[r2SCAN] shandite-type Ni3Tl2S2: magnetic moment per atom = 0.06 μ_B/atom
[r²SCAN+U] Ba2Ni(PO4)2 (space group P21/c): magnetic moment per atom = 0.00 μ_B/atom
[r²SCAN+rVV10] CsLiNpCl6 (space group P-31c): magnetic moment per atom = 0.33 μ_B/atom
[r2SCAN] BaSrYCu4O8 (space group Amm2): magnetic moment per atom = 0.00 μ_B/atom
[r2SCAN] Cr3Al (space group Fm-3m): magnetic moment per atom = 0.75 μ_B/atom
[r2SCAN] Y5Co5In (space group Cmcm): magnetic moment per atom = 0.00 μ_B/atom
[r2SCAN] K4CuV5O15Cl (space group P4): magnetic moment per atom = 0.04 μ_B/atom
[r2SCAN] V5Fe3 (space group P4/mmm): magnetic moment per atom = 0.11 μ_B/atom
[r²SCAN+U] Cu3Mn2F12·12H2O (space group P-1): magnetic moment per atom = 0.09 μ_B/atom
[r²SCAN+U] MgMnVO4 (space group C2221): magnetic moment per atom = 0.00 μ_B/atom
[r2SCAN] Sr2RhO3 (space group Immm): magnetic moment per atom = 0.00 μ_B/atom
[r2SCAN] NbCo4Rh (space group F-43m): magnetic moment per atom = 1.21 μ_B/atom
[r²SCAN+U] Cr2PaNpO8 (space group C2): magnetic moment per atom = 0.67 μ_B/atom
[r2SCAN] Cu3Nb(PO4)4 (space group Pm): magnetic moment per atom = 0.00 μ_B/atom
[r2SCAN] YMnIrSi2 (space group I-4m2): magnetic moment per atom = 0.00 μ_B/atom
[r²SCAN+U] CoRuO4 (space group Pnc2): magnetic moment per atom = 0.00 μ_B/atom